First-principles data

At the HSE06 on r2SCAN geometries level, an In atom (neighbours O at 2.06, 2.11, 2.12, 2.28 and 2.37 Å; nearest metal In at 3.20 Å; 2.33 Å from the defect) at an O vacancy (charge +1; the missing O was bonded to 2 In and 1 Ga; nearest metals In at 2.1 Å, In at 2.3 Å, Ga at 3.3 Å, In at 3.4 Å and In at 3.6 Å) in amorphous In-Ga oxide (In:Ga = 1:1) (remark: a learned potential made the glass; it may ionize in a larger cell; this form is never the stable one in HSE06) shows a net s spin on the atom (in its PAW sphere) of 0.018 electrons, a net p spin on the atom (in its PAW sphere) of 0.006 electrons and a net d spin on the atom (in its PAW sphere) of 0.002 electrons.
According to HSE06 on r2SCAN geometries, an O atom (neighbours Ga at 1.83 Å (which has 3 O), Ga at 1.85 Å (4 O), Ga at 1.85 Å (4 O); 3.69 Å from the defect) at an O vacancy holding one H (charge 0; as H on metal; the missing O was bonded to 3 Ga; nearest metals Ga at 1.7 Å, Ga at 1.8 Å, Ga at 2.4 Å, Ga at 3.0 Å and Ga at 3.2 Å) in glassy Ga<sub>2</sub>O<sub>3</sub> (remark: a learned potential made the glass; this form is never the stable one in HSE06) has a net s spin on the atom (in its PAW sphere) of 0.006 electrons and a net p spin on the atom (in its PAW sphere) of 0.074 electrons.
At the LAK on r2SCAN geometries level, a Ga atom (neighbours O at 1.82, 1.82 and 1.87 Å; nearest metal In at 2.97 Å; 1.96 Å from the defect) with the most spin in its sphere at an O vacancy (charge +1; the missing O was bonded to 2 In and 1 Ga; nearest metals In at 2.0 Å, Ga at 2.0 Å, In at 2.7 Å, Ga at 2.9 Å and Zn at 3.3 Å) in amorphous InGaZnO4 of low density (5.53 g/cm³) (remark: a learned potential made the glass; this form is never the stable one in HSE06) shows a net s spin on the atom (in its PAW sphere) of 0.048 electrons, a net p spin on the atom (in its PAW sphere) of 0.075 electrons and a net d spin on the atom (in its PAW sphere) of 0.013 electrons.
According to LAK on r2SCAN geometries, an O atom (neighbours Zn at 1.93 Å (which has 4 O), In at 2.09 Å (5 O), In at 2.23 Å (6 O); H at 2.02 Å; 2.02 Å from the defect) with the most spin in its sphere at interstitial H (charge 0; as H on metal; nearest metals Zn at 1.8 Å, Ga at 2.2 Å, In at 2.5 Å, Ga at 3.2 Å and Ga at 3.4 Å) in amorphous In-Ga-Zn oxide (In:Ga:Zn = 2:3:1) (remark: a learned potential made the glass; the structure isn't a minimum in HSE06; this form is never the stable one in HSE06) has a net s spin on the atom (in its PAW sphere) of 0.011 electrons and a net p spin on the atom (in its PAW sphere) of 0.301 electrons.
At the LAK on r2SCAN geometries level, an In atom (neighbours O at 2.01, 2.08, 2.19, 2.22 and 2.40 Å; nearest metal In at 3.11 Å; 6.75 Å from the defect) at an O vacancy (charge +1; the missing O was bonded to 2 In and 2 Zn; nearest metals In at 1.7 Å, In at 2.1 Å, Zn at 2.4 Å, Zn at 2.7 Å and Zn at 2.9 Å) in amorphous mixed oxide of indium, gallium and zinc in the atomic proportions 5:1:6 (remark: a learned potential made the glass; it may ionize in a larger cell; this form is never the stable one in HSE06) shows a net s spin on the atom (in its PAW sphere) of 0.001 electrons, a net p spin on the atom (in its PAW sphere) of 0.000 electrons and a net d spin on the atom (in its PAW sphere) of 0.000 electrons.
At the LAK on r2SCAN geometries level, an In atom (neighbours O at 2.10, 2.11, 2.12, 2.18 and 2.19 Å; nearest metal In at 3.07 Å; 4.87 Å from the defect) at an O vacancy (charge +1; the missing O was bonded to 2 In and 2 Zn; nearest metals In at 2.1 Å, Zn at 2.2 Å, In at 2.3 Å, Zn at 2.5 Å and Zn at 3.5 Å) in amorphous mixed oxide of indium, gallium and zinc in the atomic proportions 2:1:1 (remark: a learned potential made the glass; it may ionize in a larger cell; this form is never the stable one in HSE06) shows a net s spin on the atom (in its PAW sphere) of 0.002 electrons, a net p spin on the atom (in its PAW sphere) of 0.001 electrons and a net d spin on the atom (in its PAW sphere) of 0.000 electrons.
At the LAK on r2SCAN geometries level, a Ga atom (neighbours O at 1.83, 1.85, 1.86 and 1.93 Å; nearest metal In at 3.00 Å; 4.41 Å from the defect) at an O vacancy holding two H (charge +1; as H2; the missing O was bonded to 3 Ga; nearest metals Ga at 2.2 Å, Ga at 2.2 Å, Ga at 2.5 Å, In at 3.5 Å and Ga at 3.7 Å) in amorphous In-Ga-O with In:Ga = 1:5 (remark: a learned potential made the glass; it may ionize in a larger cell; this form is never the stable one in HSE06) shows a net s spin on the atom (in its PAW sphere) of 0.008 electrons, a net p spin on the atom (in its PAW sphere) of 0.005 electrons and a net d spin on the atom (in its PAW sphere) of 0.001 electrons.
According to HSE06 on r2SCAN geometries, an O atom (neighbours Ga at 1.83 Å (which has 3 O), Ga at 1.89 Å (5 O), Zn at 1.92 Å (4 O); 3.25 Å from the defect) at an O vacancy holding one H (charge 0; as H on metal; the missing O was bonded to 3 Ga; nearest metals Ga at 1.6 Å, Ga at 1.8 Å, Ga at 2.0 Å, Ga at 3.5 Å and Ga at 3.5 Å) in amorphous Ga-Zn-O with Ga:Zn = 5:1 (remark: a learned potential made the glass; the structure isn't a minimum in HSE06; this form is never the stable one in HSE06) has a net s spin on the atom (in its PAW sphere) of 0.002 electrons and a net p spin on the atom (in its PAW sphere) of 0.047 electrons.
At the LAK on r2SCAN geometries level, an In atom (neighbours O at 2.13, 2.13, 2.17, 2.23, 2.30 and 2.51 Å; nearest metal In at 3.16 Å; 5.2 Å from the defect) at an O vacancy (charge +1; the missing O was bonded to 4 In; nearest metals In at 2.0 Å, In at 2.4 Å, In at 2.6 Å, In at 2.6 Å and Zn at 3.3 Å) in amorphous mixed oxide of indium, gallium and zinc in the atomic proportions 5:1:3 (remark: a learned potential made the glass; it may ionize in a larger cell) shows a net s spin on the atom (in its PAW sphere) of 0.004 electrons, a net p spin on the atom (in its PAW sphere) of 0.001 electrons and a net d spin on the atom (in its PAW sphere) of 0.000 electrons.
According to LAK on r2SCAN geometries, an In atom (neighbours O at 2.18, 2.21, 2.24 and 2.36 Å; H at 2.04 Å; nearest metal Zn at 2.98 Å; 2.04 Å from the defect) with the most spin in its sphere at an O vacancy holding one H (charge 0; as H on metal; the missing O was bonded to 1 In and 2 Zn; nearest metals Zn at 1.8 Å, Zn at 2.0 Å, In at 2.1 Å, In at 3.2 Å and Zn at 3.3 Å) in amorphous In-Zn oxide (In:Zn = 1:2) (remark: a learned potential made the glass; it may ionize in a larger cell; this form is never the stable one in HSE06) has a net s spin on the atom (in its PAW sphere) of 0.080 electrons, a net p spin on the atom (in its PAW sphere) of 0.045 electrons and a net d spin on the atom (in its PAW sphere) of 0.005 electrons.
At the DFT (r2SCAN) level, a Zn atom (neighbours O at 1.98, 1.98, 2.06 and 2.15 Å; nearest metal Ga at 2.82 Å; 2.01 Å from the defect) at an O vacancy (charge +1; the missing O was bonded to 2 Ga and 1 Zn; nearest metals Ga at 1.6 Å, Zn at 2.0 Å, Ga at 2.5 Å, Zn at 2.9 Å and Ga at 3.1 Å) in amorphous Ga-Zn-O with Ga:Zn = 2:1 (remark: a learned potential made the glass; this form is never the stable one in HSE06) shows a net s spin on the atom (in its PAW sphere) of 0.009 electrons, a net p spin on the atom (in its PAW sphere) of 0.008 electrons and a net d spin on the atom (in its PAW sphere) of 0.012 electrons.
According to DFT (r2SCAN), a Zn atom (neighbours O at 1.95, 1.96, 1.98 and 2.00 Å; nearest metal Zn at 2.75 Å; 4.33 Å from the defect) at an O vacancy (charge +1; the missing O was bonded to 1 Ga and 3 Zn; nearest metals Ga at 1.7 Å, Zn at 1.8 Å, Zn at 2.8 Å, Zn at 2.8 Å and Zn at 3.1 Å) in amorphous Ga-Zn-O with Ga:Zn = 1:5 (remark: a learned potential made the glass; this form is never the stable one in HSE06) has a net s spin on the atom (in its PAW sphere) of 0.003 electrons, a net p spin on the atom (in its PAW sphere) of 0.004 electrons and a net d spin on the atom (in its PAW sphere) of 0.003 electrons.
At the LAK on r2SCAN geometries level, a Zn atom (neighbours O at 1.94, 1.97, 2.01 and 2.05 Å; nearest metal In at 2.96 Å; 4.77 Å from the defect) at an O vacancy (charge +1; the missing O was bonded to 1 In, 1 Ga and 1 Zn; nearest metals Ga at 2.0 Å, Zn at 2.0 Å, In at 2.9 Å, Ga at 3.1 Å and Ga at 3.2 Å) in amorphous mixed oxide of indium, gallium and zinc in the atomic proportions 1:2:1 (remark: a learned potential made the glass; this form is never the stable one in HSE06) shows a net s spin on the atom (in its PAW sphere) of 0.003 electrons, a net p spin on the atom (in its PAW sphere) of 0.003 electrons and a net d spin on the atom (in its PAW sphere) of 0.001 electrons.
At the LAK on r2SCAN geometries level, a Ga atom (neighbours O at 1.91, 1.92 and 1.93 Å; H at 1.73 Å; nearest metal Zn at 2.61 Å; 1.73 Å from the defect) with the most spin in its sphere at an O vacancy holding one H (charge 0; as H on metal; the missing O was bonded to 2 Ga and 1 Zn; nearest metals Ga at 1.8 Å, Zn at 2.0 Å, Ga at 2.4 Å, Zn at 2.5 Å and Zn at 3.1 Å) in amorphous mixed oxide of indium, gallium and zinc in the atomic proportions 1:3:6 (remark: a learned potential made the glass; it may ionize in a larger cell; this form is never the stable one in HSE06) shows a net s spin on the atom (in its PAW sphere) of 0.057 electrons, a net p spin on the atom (in its PAW sphere) of 0.080 electrons and a net d spin on the atom (in its PAW sphere) of 0.016 electrons.
According to LAK on r2SCAN geometries, an O atom (neighbours Zn at 1.90 Å (which has 3 O), Zn at 1.97 Å (4 O), Ga at 2.07 Å (4 O), Zn at 2.11 Å (4 O); 2.58 Å from the defect) at an O vacancy (charge +1; the missing O was bonded to 1 Ga and 3 Zn; nearest metals Ga at 2.0 Å, Zn at 2.1 Å, Zn at 2.3 Å, Zn at 2.4 Å and Zn at 3.5 Å) in amorphous Ga-Zn oxide (Ga:Zn = 1:2) (remark: a learned potential made the glass; this form is never the stable one in HSE06) has a net s spin on the atom (in its PAW sphere) of 0.010 electrons and a net p spin on the atom (in its PAW sphere) of 0.048 electrons.
According to HSE06 on r2SCAN geometries, an O atom (neighbours In at 2.04 Å (which has 4 O), In at 2.11 Å (6 O), In at 2.15 Å (5 O); 3.33 Å from the defect) at an O vacancy (charge +1; the missing O was bonded to 4 In; nearest metals In at 2.0 Å, In at 2.3 Å, In at 2.6 Å, In at 3.4 Å and In at 3.9 Å) in amorphous In-Ga oxide (In:Ga = 3:1) (remark: a learned potential made the glass; it may ionize in a larger cell; this form is never the stable one in HSE06) has a net s spin on the atom (in its PAW sphere) of 0.005 electrons and a net p spin on the atom (in its PAW sphere) of 0.049 electrons.
According to HSE06 on r2SCAN geometries, an O atom (neighbours Ga at 1.86 Å (which has 4 O), Zn at 1.94 Å (4 O), Zn at 1.94 Å (4 O), In at 2.40 Å (4 O); 3.21 Å from the defect) at an O vacancy holding one H (charge 0; as H on metal; the missing O was bonded to 2 In and 1 Ga; nearest metals In at 1.7 Å, In at 2.0 Å, Ga at 2.2 Å, Zn at 3.4 Å and Zn at 3.5 Å) in amorphous In-Ga-Zn oxide (In:Ga:Zn = 1:3:2) (remark: a learned potential made the glass; this form is never the stable one in HSE06) has a net s spin on the atom (in its PAW sphere) of 0.007 electrons and a net p spin on the atom (in its PAW sphere) of 0.052 electrons.
At the LAK on r2SCAN geometries level, an In atom (neighbours O at 2.04, 2.08, 2.09 and 2.09 Å; H at 2.21 Å; nearest metal Zn at 3.12 Å; 2.21 Å from the defect) at interstitial H (charge 0; as H on metal; nearest metals Zn at 2.0 Å, In at 2.2 Å, Zn at 2.6 Å, In at 2.8 Å and In at 3.1 Å) in amorphous mixed oxide of indium, gallium and zinc in the atomic proportions 4:1:1 (remark: a learned potential made the glass; the structure isn't a minimum in HSE06; this form is never the stable one in HSE06) shows a net s spin on the atom (in its PAW sphere) of -0.010 electrons, a net p spin on the atom (in its PAW sphere) of -0.004 electrons and a net d spin on the atom (in its PAW sphere) of 0.013 electrons.
According to HSE06 on r2SCAN geometries, an H atom (neighbours Zn at 1.72 Å (which has 4 O), In at 2.38 Å (5 O); nearest O at 2.33 and 2.63 Å) with the most spin in its sphere at interstitial H (charge 0; as H on metal; nearest metals Zn at 1.7 Å, In at 2.4 Å, Zn at 3.0 Å, In at 3.2 Å and Zn at 3.2 Å) in amorphous mixed oxide of indium, gallium and zinc in the atomic proportions 4:2:3 (remark: a learned potential made the glass; the structure isn't a minimum in HSE06; this form is never the stable one in HSE06) has a net s spin on the atom (in its PAW sphere) of 0.248 electrons.
At the DFT (r2SCAN) level, a Ga atom (neighbours O at 1.86, 1.90 and 1.92 Å; nearest metal Zn at 2.92 Å; 1.91 Å from the defect) with the most spin in its sphere at an O vacancy (charge +1; the missing O was bonded to 1 Ga and 3 Zn; nearest metals Ga at 1.9 Å, Zn at 2.5 Å, Zn at 2.6 Å, Zn at 2.7 Å and Ga at 3.6 Å) in amorphous Ga-Zn-O with Ga:Zn = 1:1 (remark: a learned potential made the glass; this form is never the stable one in HSE06) shows a net s spin on the atom (in its PAW sphere) of 0.164 electrons, a net p spin on the atom (in its PAW sphere) of 0.120 electrons and a net d spin on the atom (in its PAW sphere) of 0.001 electrons.
According to DFT (r2SCAN), an In atom (neighbours O at 2.11, 2.12, 2.17, 2.19 and 2.30 Å; nearest metal In at 3.17 Å; 7.27 Å from the defect) at an O vacancy holding one H (charge 0; as H on metal; the missing O was bonded to 2 In and 2 Zn; nearest metals In at 2.0 Å, Zn at 2.1 Å, In at 2.2 Å, Zn at 2.3 Å and Zn at 3.0 Å) in amorphous In-Zn-O with In:Zn = 1:1 (remark: a learned potential made the glass; it may ionize in a larger cell; this form is never the stable one in HSE06) has a net s spin on the atom (in its PAW sphere) of 0.004 electrons, a net p spin on the atom (in its PAW sphere) of 0.002 electrons and a net d spin on the atom (in its PAW sphere) of 0.000 electrons.
According to HSE06 on r2SCAN geometries, an O atom (neighbours Ga at 1.95 Å (which has 5 O), Zn at 1.99 Å (3 O), Zn at 2.10 Å (6 O), Zn at 2.25 Å (5 O); 3.06 Å from the defect) at an O vacancy holding one H (charge 0; as H on metal; the missing O was bonded to 2 In and 2 Zn; nearest metals Zn at 1.9 Å, In at 2.1 Å, In at 2.3 Å, Zn at 2.4 Å and Ga at 2.7 Å) in amorphous mixed oxide of indium, gallium and zinc in the atomic proportions 2:1:2 (remark: a learned potential made the glass; it may ionize in a larger cell; this form is never the stable one in HSE06) has a net s spin on the atom (in its PAW sphere) of 0.009 electrons and a net p spin on the atom (in its PAW sphere) of 0.085 electrons.
At the HSE06 on r2SCAN geometries level, an O atom (neighbours Ga at 1.85 Å (which has 3 O), Ga at 1.87 Å (4 O), Ga at 2.06 Å (6 O); 2.7 Å from the defect) at an O vacancy (charge +1; the missing O was bonded to 1 In and 2 Ga; nearest metals Ga at 1.5 Å, Ga at 1.9 Å, In at 2.4 Å, Ga at 3.5 Å and Ga at 3.5 Å) in amorphous In-Ga oxide (In:Ga = 1:2) (remark: a learned potential made the glass; this form is never the stable one in HSE06) shows a net s spin on the atom (in its PAW sphere) of 0.004 electrons and a net p spin on the atom (in its PAW sphere) of 0.062 electrons.
At the LAK on r2SCAN geometries level, an H atom (neighbours Zn at 1.75 Å (which has 4 O), Zn at 1.90 Å (4 O); nearest O at 2.20 and 2.38 Å) with the most spin in its sphere at interstitial H (charge 0; as H on metal; nearest metals Zn at 1.7 Å, Zn at 1.9 Å, In at 2.7 Å, Ga at 3.1 Å and In at 3.3 Å) in amorphous mixed oxide of indium, gallium and zinc in the atomic proportions 3:1:2 (remark: a learned potential made the glass; the structure isn't a minimum in HSE06; this form is never the stable one in HSE06) shows a net s spin on the atom (in its PAW sphere) of 0.212 electrons.